Rh4GaAlSn2 (space group Pmmm) by HSE12s => elastic Debye temperature θD 344.3 K